First-principles data

bare (0001) surface of β-Si3N4, etch step *NH2 + *NH → *N + NH3(g) (NH3 forming from NH2 and a neighbouring NH; once the site has reacted with 3 HBr), 1.50 nm² cell; RPBE//r2SCAN+rVV10 (remark: not checked against measurements; the surface is metastable, as it has a lower form); E_des of the gaseous product: 1.09 eV
α-cristobalite SiO2(101) with 4.9 single silanols per nm², etch step (*O)SnF3 + H2O(g) → *OH + SnF3(OH)(g) (H2O breaking the last Sn-O back bond; once the site has reacted with 2 HF; Sn in place of the reacting Si atom; the site also has a dative bond to *OH), 1.63 nm² cell; RPBE//r2SCAN+rVV10 (remark: not checked against measurements; a better way to the gas may need less; other bonds change too); E_des of the gaseous product: 0.65 eV